Calculated properties

crystal & space group & case & functional & remark & result \\
\hline
B3 Hf2 & Cmcm & Ga dopant on a B site (Ga_B) (site 3 of 3), 1/30 substitution & BEEF-vdW & - & electronic DOS in a window of about ±0.4 eV centered on the Fermi energy 0.293 states/eV per atom \\
B1 In1 P2 & R3m & S dopant on a P site (S_P) (next to 3 B), dopant: S, 25% & GGA-PBEsol & - & electronic DOS in a window of about ±0.4 eV centered on the Fermi energy 0.237 states/eV per atom \\
Mo2 Ni3 Pt6 W1 & Cmmm & - & GGA-PBEsol & - & electronic DOS in a window of about ±0.4 eV centered on the Fermi energy 1.096 states/eV per atom \\
Ge2 Nb5 Sn1 & Fmmm & Ta dopant on a Nb site (Ta_Nb) (site 2 of 3), 1/20 substitution & HSE06 & - & electronic DOS in a window of about ±0.4 eV centered on the Fermi energy 0.342 states/eV per atom \\
La2MnIr4As3 & P-4m2 & Ge substituting for As (4-fold site), 1 in 9 & vdW-DF-C09 & not the ground state & electronic DOS in a window of about ±0.4 eV centered on the Fermi energy 0.625 states/eV per atom; near-E_F spin polarization -3.68 %; total spin moment per cell 10.49 Bohr magnetons; largest single-site spin moment (m_max) 3.415 Bohr magnetons \\
Se1 Te7 Ti1 Zr3 & P3m1 & Bi dopant on a Te site (Bi_Te) (site 6 of 7), 1/21 substitution & r²SCAN+rVV10 & - & electronic DOS in a window of about ±0.4 eV centered on the Fermi energy 0.412 states/eV per atom \\
TaVSi2As2 & P4mm & - & HSE06 & - & electronic DOS in a window of about ±0.4 eV centered on the Fermi energy 0.171 states/eV per atom \\
Ti4Pd2Si3Ge & Amm2 & - & optB88-vdW & - & electronic DOS in a window of about ±0.4 eV centered on the Fermi energy 0.633 states/eV per atom \\
Ca4 Eu2 Pb5 Sn3 & C2 & - & HSE06 & - & electronic DOS in a window of about ±0.4 eV centered on the Fermi energy 0.382 states/eV per atom; near-E_F spin polarization 1.51 %; largest single-site spin moment (m_max) 7.009 Bohr magnetons \\
Ag1 Mg1 Pt1 Zr1 & F-43m & Ti dopant on a Zr site (Ti_Zr), 1/8 substitution & BEEF-vdW & - & electronic DOS in a window of about ±0.4 eV centered on the Fermi energy 0.673 states/eV per atom \\
LiUN2 & I41/amd & C substituting for N, 1 in 16 & GGA-PBEsol & - & electronic DOS in a window of about ±0.4 eV centered on the Fermi energy 0.912 states/eV per atom; near-E_F spin polarization 61.37 %; total spin moment per cell 7 Bohr magnetons; largest single-site spin moment (m_max) 0.779 Bohr magnetons \\
Fe1 Nb1 O6 Pb2 & Amm2 & neutral missing Pb atom (v_Pb), 30 atoms per supercell & HSE06 & not the ground state; doubtful: the run may have ended in a false, metastable or unconverged electronic or spin state & electronic DOS in a window of about ±0.4 eV centered on the Fermi energy 0.044 states/eV per atom; near-E_F spin polarization 83.97 %; total spin moment per cell 13 Bohr magnetons; largest single-site spin moment (m_max) 3.830 Bohr magnetons \\